Computed values

Compound, Space group, Functional, Result
C12H12CdO6, C2/c, r2SCAN+rVV10, "electrons per atom (filled shells, Cd 4d) 10; band centre from the valence band top (filled shells, Cd 4d) -6.52 eV; electrons per atom (filled shells, H 1s) 0.6; band centre from the valence band top (filled shells, H 1s) -6.12 eV; electrons per atom (filled shells, C 2p) 2.7; band centre from the valence band top (filled shells, C 2p) -4.81 eV"
Ba2AgGa4Al3, P-4m2, r²SCAN, "electrons per atom (filled shells, Ga 4p) 2.5; band centre from the Fermi level (filled shells, Ga 4p) -2.57 eV; electrons per atom (filled shells, Al 3p) 2.3; band centre from the Fermi level (filled shells, Al 3p) -3.09 eV"
BaLaCl4, C2/c, r2SCAN+rVV10, "electrons per atom (filled shells, Cl 3p) 5.6; band centre from the Fermi level (filled shells, Cl 3p) -6.65 eV"
PrMnGeO5, P-1, r2SCAN+U, "electrons per atom (filled shells, Ge 4p) 1.0; band centre from the valence band top (filled shells, Ge 4p) -4.96 eV; electrons per atom (filled shells, O 2p) 5.0; band centre from the valence band top (filled shells, O 2p) -3.22 eV"
Sc4Co2IrCu, R-3m, r²SCAN, "electrons per atom (filled shells, Cu 3d) 9.7; band centre from the Fermi level (filled shells, Cu 3d) -3.46 eV"
Ni3Pd2Ga8, Cmmm, r²SCAN, "electrons per atom (filled shells, Ga 4p) 2.1; band centre from the Fermi level (filled shells, Ga 4p) -4.08 eV"
NiC2N2H4S4, P21/c, r2SCAN+rVV10, "electrons per atom (filled shells, H 1s) 0.5; band centre from the valence band top (filled shells, H 1s) -9.42 eV; electrons per atom (filled shells, S 3p) 4.3; band centre from the valence band top (filled shells, S 3p) -3.42 eV"
ordered Mg1.5Hg1.5Pd, P-62m, r²SCAN, "electrons per atom (filled shells, Pd 4d) 9.7; band centre from the Fermi level (filled shells, Pd 4d) -3.16 eV; electrons per atom (filled shells, Hg 5d) 9.9; band centre from the Fermi level (filled shells, Hg 5d) -7.87 eV"
BaPt2Sb2, P4/nmm, r²SCAN, "electrons per atom (filled shells, Ba 5p) 6.0; band centre from the Fermi level (filled shells, Ba 5p) -13.50 eV; electrons per atom (filled shells, Pt 5d) 9.2; band centre from the Fermi level (filled shells, Pt 5d) -3.38 eV; electrons per atom (filled shells, Sb 5s) 1.7; band centre from the Fermi level (filled shells, Sb 5s) -9.78 eV"
Sr2Y2Ge2O, I4/mmm, r²SCAN, "electrons per atom (filled shells, O 2p) 5.0; band centre from the Fermi level (filled shells, O 2p) -5.61 eV"
LaAg2Zn2, I4/mmm, r²SCAN, "electrons per atom (filled shells, La 5d) 2.4; band centre from the Fermi level (filled shells, La 5d) -2.02 eV; electrons per atom (filled shells, La 4f) 0.2; band centre from the Fermi level (filled shells, La 4f) -1.41 eV; electrons per atom (filled shells, Ag 4d) 9.8; band centre from the Fermi level (filled shells, Ag 4d) -5.27 eV"
Sr4As2Se, Fd-3m, r2SCAN+rVV10, "electrons per atom (filled shells, As 4s) 1.8; band centre from the valence band top (filled shells, As 4s) -8.66 eV; electrons per atom (filled shells, As 4p) 5.0; band centre from the valence band top (filled shells, As 4p) -0.55 eV; electrons per atom (filled shells, Se 4p) 5.4; band centre from the valence band top (filled shells, Se 4p) -1.82 eV"